Computed values

Crystal, Symmetry, System, Functional, Remark, Result
Mg4Ag3Sn, "R-3m, #166", "(11-20) surface, d_slab = 7.1 Å", HSEsol, doubtful: it includes the strain energy of another functional's geometry, surface formation energy 0.77 J m⁻²
Pt2CuAl, "P4/mmm, #123", "In incorporated on the Pt sublattice (InPt), 1/16 substitution", DFT (r2SCAN), -, "a 3.951 angstrom; cell length c 3.580 angstrom; doped-site bond distance d_avg, averaged over the 12 nearest neighbours 2.765 angstrom; per-atom volume change ΔV/V0 1.604 %"
ZnAlGaSe4, "Imma, #74", -, DFT (PBEsol), -, shear modulus (VRH average) 31.82 GPa; Hill-averaged Young's modulus 83.26 GPa; alloy formation enthalpy from the Fd-3m parent compounds ZnGa2Se4 and ZnAl2Se4 0.876 meV/atom; Poisson's ratio (Voigt–Reuss–Hill average) 0.308; longitudinal wave speed cL in a polycrystal 4.644 km/s; transverse wave speed cT in a polycrystalline solid 2.445 km/s
Ba2Pd3In, "R-3m, #166", "neutral In-on-Ba antisite defect (InBa), 24-atom supercell", DFT (r2SCAN), -, mean outward relaxation of the nearest neighbours around the defect -0.028 angstrom; maximum atomic displacement in the host lattice 0.582 angstrom
Ta2CrS5Se, "Cm, #8", "2D form, 1-layer", HISS, doubtful, work function φ 5.89 eV
Sr2Pd4CuGe3, "C222, #21", "Ag incorporated on the Pd sublattice (AgPd) (site 2 of 3), 1/12 substitution", DFT (PBEsol), -, density of states within about 0.4 eV of the Fermi energy 0.512 states/eV per atom
HfZr2S3Se3, "R3, #146", "2D form, 2-layer slab", HSE06+D3, -, average nearest-neighbor distance ⟨dNN⟩ 2.582 angstrom; z_max − z_min of the atomic positions 9.223 angstrom; average layer spacing d_avg 6.225 angstrom
TaTiMo2Al12, I4/mmm, "neutral Mo vacancy, 32-atom cell, from the pure elements", r2SCAN+rVV10, doubtful: it includes the strain energy of another functional's geometry, E_f 1.75 eV
Mg2ScZn, "I4/mmm, #139", "(1 0 0) surface, d_slab = 9.0 Å", DFT (LDA), -, work function φ 3.81 eV
MnS5F, "P1, #1", -, rVV10, doubtful: a label or description may not fit the structure that was computed, a 4.251 angstrom; unit-cell edge length b 4.694 angstrom; cell length c 7.807 angstrom; calculated density 2.751 g cm⁻³; average nearest-neighbor distance ⟨dNN⟩ 2.052 angstrom
Rh3Pd, "I4/mmm, #139", "(1 0 0) surface, d_slab = 5.7 Å", r2SCAN+rVV10, -, calculated band gap 0.00 eV
Ca2Pt3Cu, R-3m, -, DFT (LDA), -, average volume per atom 17.2 Å³/atom
In2MnZr2S6, C2/m, -, hybrid DFT (HSE06), not the ground state, magnetic moment per atom 0.45 μB per atom
Fe2Co2PtNi, "P-3m1, #164", "(10-10) surface, d_slab = 14.0 Å", DFT (LDA), doubtful: it includes the strain energy of another functional's geometry, surface formation energy 2.86 J m⁻²
MgTiIrPt, "I-4m2, #119", -, DFT (r2SCAN), -, a 4.167 angstrom; cell length c 6.917 angstrom; calculated density 12.71 g cm⁻³; average nearest-neighbor distance ⟨dNN⟩ 2.707 angstrom; shortest interatomic distance 2.707 angstrom
ordered YAgTe1.5Se0.5, "P-3m1, #164", -, MACE-MPA-0 (machine-learned potential), -, average volume per atom 28.1 Å³/atom
CuPN2, I-42d, "In substituting for P, 1 in 8", SOGGA11, -, calculated largest gap near EF 1.696 eV; calculated energy gap between occupied and unoccupied states 0.000 eV
Li5AgO4, "C2/m, #12", -, TASK, -, median optical transition energy 4.736 eV
LaAgZn2, "Fm-3m, #225", "(1 1 0) surface, d_slab = 4.8 Å", SevenNet-l3i5 (machine-learned potential), -, surface formation energy 0.44 J m⁻²
Ti3Pd4, I4/mmm, "(001) surface, 10.2 Å film", MEAM (force field), -, surface formation energy 2.75 J m⁻²
FrRuF6, "R-3m, #166", "(11-20) surface, d_slab = 8.1 Å", r2SCAN+D3(BJ), -, largest local spin magnetic moment μ_spin 1.826 μB
ordered Mg0.25Hg0.125Zn0.625S, "P3m1, #156", "P incorporated on the S sublattice (PS) (site 3 of 8), 1/24 substitution", DFT (r2SCAN), -, "a 3.884 angstrom; cell length c 25.82 angstrom; doped-site bond distance d_avg, averaged over the 4 nearest neighbours 2.372 angstrom; per-atom volume change ΔV/V0 0.107 %"
Hf4Zr4Ir4CoNi3, P-43m, -, hybrid DFT (HSE06), -, calculated band gap 0.00 eV
K6CuSi2O8, "P-1, #2", "S incorporated on the O sublattice (SO) (site 3 of 4), doped with 4.17% sulfur", ωB97X, doubtful, calculated largest gap near EF 8.246 eV; calculated energy gap between occupied and unoccupied states 8.246 eV; total spin moment per cell 1 μB; largest local spin magnetic moment μ_spin 0.657 μB